DFT results

1. ordered W0.5Mo0.5Si2 (Cmmm, No. 65): PBE bulk elastic modulus 212 GPa